Computed values

Ag2 In1 Sb1 (P21/m, monoclinic) by SG4 (remark: doubtful: it includes the strain energy of another functional's geometry) => ΔEf 0.0 eV per atom
TiRhCu2 (I4/mmm) by r2SCAN-L (remark: doubtful: it includes the strain energy of another functional's geometry) => ΔEf -0.4 eV per atom
ordered TaAs0.5P0.5 (Imm2, orthorhombic), Imm2 ordered phase, 17% dissimilar pairs by PBEsol => ΔEf -0.8 eV per atom
F3 K1 Pd1 (Pm-3m, cubic) by r²SCAN => ΔEf -2.1 eV per atom